Computed values

Crystal & Space group & Case & Theory & Figure of merit zT at 900 K and optimal electron doping, with κ_l scaled from its 300 K value \\
\hline
scheelite SrWO4 & I41/a & - & derived from AMSET without the carriers' screening of phonons (r²SCAN's bands fitted to HSE06's, with spin-orbit coupling), and from the phonons' Boltzmann equation (r²SCAN+U) & 0.1007 \\
Y3CuSnSe7 & P63 & - & derived from AMSET without the carriers' screening of phonons (r²SCAN's bands fitted to HSE06's, with spin-orbit coupling), and from the phonons' Boltzmann equation (r²SCAN+rVV10) & 0.96 \\
Cd5SeS4 & R3m & - & derived from AMSET without the carriers' screening of phonons (r²SCAN's bands fitted to HSE06's, with spin-orbit coupling), and from the phonons' Boltzmann equation (r²SCAN) & 0.19 \\
ilmenite cadmium metastannate & R-3 & - & derived from AMSET without the carriers' screening of phonons (r²SCAN's bands fitted to HSE06's, with spin-orbit coupling), and from the phonons' Boltzmann equation (r²SCAN) & 0.092 \\
MgCd2Se2S & Cmc21 & - & derived from AMSET without the carriers' screening of phonons (r²SCAN's bands fitted to HSE06's, with spin-orbit coupling), and from the phonons' Boltzmann equation (r²SCAN) & 0.241 \\
W3TeO12 & P1 & - & derived from AMSET without the carriers' screening of phonons (r²SCAN's bands fitted to HSE06's, with spin-orbit coupling), and from the phonons' Boltzmann equation (r²SCAN+U) & 0.070 \\
YSc3S6 & P21/m & - & derived from AMSET without the carriers' screening of phonons (r²SCAN's bands fitted to HSE06's, with spin-orbit coupling), and from the phonons' Boltzmann equation (r²SCAN+rVV10) & 0.231 \\
BaPo & Fm-3m & - & derived from AMSET without the carriers' screening of phonons (r²SCAN's bands fitted to HSE06's, with spin-orbit coupling), and from the phonons' Boltzmann equation (r²SCAN) & 0.529 \\
ZrSnTe4 & Cmc21 & - & derived from AMSET without the carriers' screening of phonons (r²SCAN's bands fitted to HSE06's, with spin-orbit coupling), and from the phonons' Boltzmann equation (r²SCAN+rVV10) & 0.935 \\
monoclinic zinc tungstate & - & - & derived from AMSET without the carriers' screening of phonons (r²SCAN's bands fitted to HSE06's, with spin-orbit coupling), and from the phonons' Boltzmann equation (r²SCAN+U) & 0.095 \\
antifluorite distrontium silicide & - & temperature: 300 & derived from AMSET without the carriers' screening of phonons (r²SCAN's bands fitted to HSE06's, with spin-orbit coupling), and from the phonons' Boltzmann equation (r²SCAN) & 0.451 \\
zircon-type lutetium orthovanadate & I41/amd & - & derived from AMSET without the carriers' screening of phonons (r²SCAN's bands fitted to HSE06's, with spin-orbit coupling), and from the phonons' Boltzmann equation (r²SCAN) & 0.0876 \\
Mg2SnGeN4 & Pc & temperature: 900, bands: hse06, carriers: electrons, doping: 19 & derived from AMSET without the carriers' screening of phonons (r²SCAN's bands fitted to HSE06's, with spin-orbit coupling), and from the phonons' Boltzmann equation (r²SCAN) & 0.028 \\
W2SbAs3O12 & Pm & - & derived from AMSET without the carriers' screening of phonons (r²SCAN's bands fitted to HSE06's, with spin-orbit coupling), and from the phonons' Boltzmann equation (r²SCAN) & 0.101 \\
PbZrO4 & P2/c & temperature: 900, bands: hse06, carriers: electrons, doping: 19 & derived from AMSET without the carriers' screening of phonons (r²SCAN's bands fitted to HSE06's, with spin-orbit coupling), and from the phonons' Boltzmann equation (r²SCAN) & 0.1468 \\
Cs2SnSe3 & C2/m & - & derived from AMSET without the carriers' screening of phonons (r²SCAN's bands fitted to HSE06's, with spin-orbit coupling), and from the phonons' Boltzmann equation (r²SCAN+rVV10) & 0.532 \\
Cs2P2S6 & Immm & - & derived from AMSET without the carriers' screening of phonons (r²SCAN's bands fitted to HSE06's, with spin-orbit coupling), and from the phonons' Boltzmann equation (r²SCAN+rVV10) & 0.52 \\
Mg2CdZn2Se5 & Imm2 & - & derived from AMSET without the carriers' screening of phonons (r²SCAN's bands fitted to HSE06's, with spin-orbit coupling), and from the phonons' Boltzmann equation (r²SCAN+rVV10) & 0.189 \\
Mg2Mo3O8 & P63mc & - & derived from AMSET without the carriers' screening of phonons (r²SCAN's bands fitted to HSE06's, with spin-orbit coupling), and from the phonons' Boltzmann equation (r²SCAN+U) & 0.0189 \\
Ga2SbSe4 & P4/nnc & - & derived from AMSET without the carriers' screening of phonons (r²SCAN's bands fitted to HSE06's, with spin-orbit coupling), and from the phonons' Boltzmann equation (r²SCAN+rVV10) & 0.385 \\
sodium germanate & Cmc21 & - & derived from AMSET without the carriers' screening of phonons (r²SCAN's bands fitted to HSE06's, with spin-orbit coupling), and from the phonons' Boltzmann equation (r²SCAN) & 0.095 \\
defect chalcopyrite CdGa2S4 & I-4 & - & derived from AMSET without the carriers' screening of phonons (r²SCAN's bands fitted to HSE06's, with spin-orbit coupling), and from the phonons' Boltzmann equation (r²SCAN) & 0.151 \\
Be2SnGeP4 & I-4 & - & derived from AMSET without the carriers' screening of phonons (r²SCAN's bands fitted to HSE06's, with spin-orbit coupling), and from the phonons' Boltzmann equation (r²SCAN) & 0.318 \\
MgBe2Se3 & Cmc21 & temperature: 900, bands: hse06, carriers: electrons, doping: 19 & derived from AMSET without the carriers' screening of phonons (r²SCAN's bands fitted to HSE06's, with spin-orbit coupling), and from the phonons' Boltzmann equation (r²SCAN+rVV10) & 0.374 \\
BaCu2SnS4 & P3121 & - & derived from AMSET without the carriers' screening of phonons (r²SCAN's bands fitted to HSE06's, with spin-orbit coupling), and from the phonons' Boltzmann equation (r²SCAN+rVV10) & 0.446 \\
MgZn4Se5 & P3m1 & - & derived from AMSET without the carriers' screening of phonons (r²SCAN's bands fitted to HSE06's, with spin-orbit coupling), and from the phonons' Boltzmann equation (r²SCAN+rVV10) & 0.099 \\
Lu2UO6 & P2/c & temperature: 900, bands: hse06, carriers: electrons, doping: 19 & derived from AMSET without the carriers' screening of phonons (r²SCAN's bands fitted to HSE06's, with spin-orbit coupling), and from the phonons' Boltzmann equation (r²SCAN) & 0.0346 \\
NaAgGa2O4 & P-3m1 & temperature: 900, bands: hse06, carriers: electrons, doping: 19 & derived from AMSET without the carriers' screening of phonons (r²SCAN's bands fitted to HSE06's, with spin-orbit coupling), and from the phonons' Boltzmann equation (r²SCAN) & 0.0452 \\
BaBi2O6 & P-31m & - & derived from AMSET without the carriers' screening of phonons (r²SCAN's bands fitted to HSE06's, with spin-orbit coupling), and from the phonons' Boltzmann equation (r²SCAN+rVV10) & 0.111 \\
ScAlCO & P63mc & - & derived from AMSET without the carriers' screening of phonons (r²SCAN's bands fitted to HSE06's, with spin-orbit coupling), and from the phonons' Boltzmann equation (r²SCAN) & 0.22 \\
pyrite-type CdS2 & Pa-3 & - & derived from AMSET without the carriers' screening of phonons (r²SCAN's bands fitted to HSE06's, with spin-orbit coupling), and from the phonons' Boltzmann equation (r²SCAN) & 0.931 \\
wurtzite-derived orthorhombic zinc tin nitride & Pna21 & - & derived from AMSET without the carriers' screening of phonons (r²SCAN's bands fitted to HSE06's, with spin-orbit coupling), and from the phonons' Boltzmann equation (r²SCAN) & 0.0396 \\